Task: estimate the r2SCAN meta-GGA result for HgSb₂F₈ (space group C2/m, monoclinic).
Answer: volume 16.3 Å³/atom

Q: What does DFT (PBEsol) give for Au2CrO2 (space group P-3m1)?
A: The spin polarisation near the Fermi level is 85.70 % and the largest spin moment on one atom is 2.277 μB.

Task: estimate the SevenNet-l3i5 (machine-learned potential) result for Mg2HfO4 (space group C2/m).
Answer: volume 13.1 Å³/atom

Q: What does DFT-LDA give for MgHfPtZn (space group F-43m) (-0.75% biaxial strain in the (001) plane)?
A: The volume is 15.9 Å³/atom.